Simulation summary

* clean AlN(10-10) surface, C atom (in C12H10Co2O6; bonded to O and Co; one of 3 alike) of reacted dicobalt hexacarbonyl tert-butylacetylene (rearranged), adsorbed at an areal density of 0.59/nm²: r2SCAN ΔSCF on r2SCAN+rVV10 geometries (remark: not checked against measurements; other products may be lower; less sure, as electrons probably drifted into a level that the hole pulls down) core-level C 1s binding-energy shift (relative to C bonded to O and Co in gaseous CCTBA, a mean over 6 such atoms) -0.99 eV, final-state (screening) part of the C 1s shift (relative to C bonded to O and Co in gaseous CCTBA, a mean over 6 such atoms) -1.29 eV
* 0.25 ML O(fcc)/Ir(111)-(2×2), C atom (in C3CoNO4; bonded to O and Co) of reacted Co(CO)3(NO) (split into C2CoNO3 (on Ir) and CO (on Ir and O)), adsorbed at an areal density of 0.98/nm²: r2SCAN ΔSCF on r2SCAN+rVV10 geometries (remark: not checked against measurements; other products may be lower) C 1s CLS with the bare substrate's work function added, vs. gaseous Co(CO)3(NO) (C site bonded to O and Co) -2.04 eV, initial-state part of the C 1s shift (relative to C bonded to O and Co in gaseous Co(CO)3(NO), after adding the adsorbate-free surface's work function) 0.42 eV, final-state (screening) part of the C 1s shift (relative to C bonded to O and Co in gaseous Co(CO)3(NO), after adding the adsorbate-free surface's work function) -2.46 eV
* amorphous SiO2 with 4.1 F atoms/nm², C atom (bonded to 2 H, C and Si) of intact adsorbed (3-aminopropyl)triethoxysilane, adsorbed at an areal density of 0.69/nm²: r2SCAN ΔSCF on r2SCAN+rVV10 geometries (remark: not checked against measurements; one small patch, and a learned potential made the glass; the surface is metastable, as it has a lower form) core-level C 1s binding-energy shift (relative to C bonded to 2 H, C and Si in gaseous APTES) 0.40 eV, initial-state part of the C 1s shift (relative to C bonded to 2 H, C and Si in gaseous APTES) 1.20 eV, final-state (screening) part of the C 1s shift (relative to C bonded to 2 H, C and Si in gaseous APTES) -0.80 eV
* Si(100)-(2×1), with one H on each dimer atom, C atom (in C13H17HfO; bonded to H, 2 C and Hf; one of 8 alike) of the adsorbed product of the step Si-H* + Hf(MeCp)2Me(OMe) → Si-Hf(MeCp)2(OMe)* + CH4, coverage 0.85 per nm²: r2SCAN ΔSCF on r2SCAN+rVV10 geometries (remark: not checked against measurements; the product may have lower forms) core-level C 1s binding-energy shift (relative to C bonded to H, 2 C and Hf in gaseous Hf(MeCp)2Me(OMe), a mean over 4 such atoms) -0.26 eV, initial-state part of the C 1s shift (relative to C bonded to H, 2 C and Hf in gaseous Hf(MeCp)2Me(OMe), a mean over 4 such atoms) 1.06 eV, final-state (screening) part of the C 1s shift (relative to C bonded to H, 2 C and Hf in gaseous Hf(MeCp)2Me(OMe), a mean over 4 such atoms) -1.32 eV
* OH-terminated m-HfO2(-111) (terminal OH: 2.3 nm⁻², bridging OH: 2.3 nm⁻²), C atom (in C8H20N2OTa; bonded to 3 H and C; C-C 1.53 Å; one of 3 alike) of the adsorbed product of the step O-Ta(NtBu)(NEt2)2* + H2O → O-Ta(NtBu)(NEt2)(OH)* + HNEt2 (earlier: Ta(NtBu)(NEt2)3 binds at O-H and loses NEt2 as HNEt2), adsorbed at an areal density of 0.76/nm²: PBEsol ΔSCF on r2SCAN+rVV10 geometries (remark: not checked against measurements; the product may have lower forms) core-level C 1s binding-energy shift (relative to C bonded to 3 H and C in gaseous Ta(NtBu)(NEt2)3, C-C 1.53 Å) -0.24 eV
* clean TiN(100) surface, C atom (bonded to H and 2 C; one of 3 alike) of intact adsorbed benzaldehyde, adsorbed at an areal density of 0.86/nm²: r2SCAN ΔSCF on r2SCAN+rVV10 geometries (remark: not checked against measurements) core-level C 1s binding-energy shift (relative to C bonded to H and 2 C in gaseous benzaldehyde, a mean over 3 such atoms, after adding the adsorbate-free surface's work function) -3.33 eV, initial-state part of the C 1s shift (relative to C bonded to H and 2 C in gaseous benzaldehyde, a mean over 3 such atoms, after adding the adsorbate-free surface's work function) -0.83 eV, final-state (screening) part of the C 1s shift (relative to C bonded to H and 2 C in gaseous benzaldehyde, a mean over 3 such atoms, after adding the adsorbate-free surface's work function) -2.50 eV
* clean hexagonal 4H-SiC(11-20), C atom (in C2H6ClSi; bonded to 3 H and Si; one of 2 alike) of reacted SiMe3Cl (split into C2H6ClSi (on C and Si) and CH3 (on Si)), adsorbed at an areal density of 0.93/nm²: PBEsol ΔSCF on r2SCAN+rVV10 geometries (remark: not checked against measurements; other products may be lower) C 1s binding energy minus that of C bonded to 3 H and one Si in Si(CH3)3Cl gas -0.23 eV
* chlorinated rutile TiO2(110), with 2.6 terminal Cl and 2.6 bridging Cl per nm², C atom (bonded to H and 2 O) of intact adsorbed HCOOH, adsorbed at an areal density of 0.87/nm²: r2SCAN ΔSCF on r2SCAN+rVV10 geometries (remark: not checked against measurements; less sure, as electrons probably drifted into a level that the hole pulls down) C 1s core-level shift relative to C bonded to H and 2 O in gas-phase HCOOH -0.24 eV, CLS_FS of C 1s with respect to C bonded to H and 2 O in gaseous HCOOH -2.22 eV
* 1 ML H(fcc)/Ru(0001), C atom (in a molecule with no bond to the surface; bonded to 3 H and C; one of 2 alike) of intact adsorbed Ru(EtCp)2, adsorbed at an areal density of 0.99/nm²: r2SCAN ΔSCF on r2SCAN+rVV10 geometries (remark: not checked against measurements) core-level C 1s binding-energy shift (relative to C bonded to 3 H and C in gaseous Ru(EtCp)2, after adding the adsorbate-free surface's work function) -1.12 eV, initial-state part of the C 1s shift (relative to C bonded to 3 H and C in gaseous Ru(EtCp)2, after adding the adsorbate-free surface's work function) 0.27 eV, final-state (screening) part of the C 1s shift (relative to C bonded to 3 H and C in gaseous Ru(EtCp)2, after adding the adsorbate-free surface's work function) -1.39 eV
* bare amorphous Al2O3, C atom (bonded to 3 H and C; one of 2 alike) of intact adsorbed ZnEt2, coverage 0.90 per nm²: r2SCAN ΔSCF on r2SCAN+rVV10 geometries (remark: not checked against measurements; one small patch, and a learned potential made the glass; at best metastable, as a reacted form is lower; a bond of the surface opens) C 1s binding energy shift vs. C bonded to 3 H and C in gas-phase DEZ -0.65 eV, initial-state part of the C 1s shift (relative to C bonded to 3 H and C in gaseous ZnEt2) 0.45 eV, final-state effect on the C 1s BE shift relative to C bonded to 3 H and C in gaseous ZnEt2 -1.10 eV
* bare Pt(111) surface, C atom (bonded to O and Mo, and to Pt of the surface; one of 3 alike) of intact adsorbed Mo(CO)6, adsorbed at an areal density of 0.94/nm²: r2SCAN ΔSCF on r2SCAN+rVV10 geometries (remark: not checked against measurements; at best metastable, as a reacted form is lower) C 1s core-level shift (work function of the adsorbate-free surface added) with respect to C bound to O and Mo in gaseous molybdenum hexacarbonyl -1.67 eV, initial-state part of the C 1s shift (relative to C bonded to O and Mo in gaseous hexacarbonylmolybdenum, after adding the adsorbate-free surface's work function) 1.03 eV, final-state (screening) part of the C 1s shift (relative to C bonded to O and Mo in gaseous hexacarbonylmolybdenum, after adding the adsorbate-free surface's work function) -2.70 eV
* SiO2-covered 4H-SiC(1-100), added C atom (bonded to 4 C at 1.66 to 1.73 Å; 2.0 Å into the 4H-SiC from the interface) at C on Si's site (charge 0; 2.0 Å into the 4H-SiC from the interface) in a stack: HSE06 ΔSCF (remark: atoms' shifts narrowly missed their lab check; one small model of the interface) C 1s core-level shift (CLS) referenced to the average binding energy inside the 4H-SiC with the defect absent 3.73 eV